Computed values

bare Ru(0001), band of the C-O stretch of CO bonded to Ru (mixed with the C-O stretch of CO bonded to W; one mode per cell) at the reacting site before the step W(CO)5* → W(CO)4* + CO* (earlier: W(CO)6 dissociates at its bond to CO), 1.0 nm² cell | DFT-PBEsol (remark: such values missed their lab check in r2SCAN+rVV10) | harmonic normal-mode frequency 1986 cm⁻¹
bare monoclinic HfO2(-111), band of the rock of CH3 bonded to N (the 2nd highest in wavenumber of 3 such; one mode per cell) at the reacting site after the step SiMe2(NMe2)2 → SiMe2(NMe2)* + NMe2*, 1.3 nm² cell | r²SCAN+rVV10 (remark: such values missed their lab check in r2SCAN+rVV10; the product may have lower forms) | harmonic normal-mode frequency 1177 cm⁻¹ | harmonic band position after H → D exchange 958 cm⁻¹
Q³ α-cristobalite SiO2(101) surface (4.9 SiOH nm⁻²), band of the skeletal bend at C bonded to three C and Ru (2 modes per cell) at the reacting site before the step O-Ru(EtCp)* + N2H4 → O-Ru(NHNH2)* + EtCpH (earlier: Ru(EtCp)(dmpd) binds at O-H and loses dmpd as Hdmpd; dmpd = 2,4-dimethylpentadienyl), 1.6 nm² supercell | r²SCAN+rVV10 (remark: such values missed their lab check in r2SCAN+rVV10) | mean harmonic wavenumber weighted by IR intensity 607 cm⁻¹ | harmonic band position after H → D exchange 536 cm⁻¹
β-Si3N4(0001) (NH2: 6.0 nm⁻², NH: 6.0 nm⁻²), band of the rock of CH3 bonded to C (mixed with the rock of CH2 bonded to C and N; the lower in wavenumber of 2 such; 2 modes per cell) at the reacting site after the step N-H* + Hf(NEtMe)4 → N-Hf(NEtMe)3* + HNEtMe, 1.5 nm² supercell | rev-vdW-DF2 (remark: such values missed their lab check in r2SCAN+rVV10; the product may have lower forms) | mean harmonic wavenumber weighted by IR intensity 771 cm⁻¹
(2×1)-reconstructed Si(100) surface with each dimer atom capped by a single H, band of the antisymmetric deformation of CH3 bonded to N (4 modes per cell) at the reacting site after the step Si-H* + Mo(NtBu)2(NMe2)2 → Si-Mo(NtBu)2(NMe2)* + HNMe2, 1.2 nm² supercell | rev-vdW-DF2 (remark: the product may have lower forms) | mean harmonic wavenumber weighted by IR intensity 1430 cm⁻¹
GaN, complex formed by a Ga vacancy and S incorporated on the N sublattice, charge -2, Cs symmetry, local vibrational mode: the 3rd highest of 4, in a phonon gap | DFT-r2SCAN (remark: its lab check passed, but had no case like this) | mode frequency (harmonic) 393 cm⁻¹ | ω_harm (³²S → ³⁴S at the defect S atom) 388 cm⁻¹
bare (0001) surface of α-Al2O3, band of the antisymmetric Si-C stretch of CH3 bonded to Si (mixed with the rock of CH3 bonded to Si; the lower in wavenumber of 2 such; one mode per cell) at the reacting site after the step SiMe2(NMe2)2 → SiMe2(NMe2)* + NMe2*, 1.4 nm² supercell | rev-vdW-DF2 (remark: such values missed their lab check in r2SCAN+rVV10; other bonds also changed, which the equation doesn't show; the product may have lower forms) | harmonic normal-mode frequency 681 cm⁻¹
InP, complex formed by a H interstitial and a P vacancy, charge 0, C2v symmetry, local vibrational mode: the highest of 3, an asymmetric In-H-In stretch | PBEsol at r²SCAN's lattice (remark: the cell may be too small; may depend on the cell's size and k-points; rough, as the stretch pulls hard on its neighbours) | mode frequency (harmonic) 914 cm⁻¹